Within r2SCAN, niobium vanadium carbide (Nb2VC2) in R-3m, rhombohedral is found to have a magnetic moment of 0.00 μ_B/atom.